Calculated properties

When SrIrCoO6 (space group P312) is calculated with r2SCAN, the density of states within about 0.2 eV of the Fermi energy is 0.524 states/eV per atom, the shear modulus (VRH average) is 43.65 GPa, the Young's modulus (Voigt–Reuss–Hill average) is 115.4 GPa, the single-crystal elastic constant C11 is 240.9 GPa, the single-crystal elastic constant C12 is 133.0 GPa and the single-crystal elastic constant C13 is 57.40 GPa.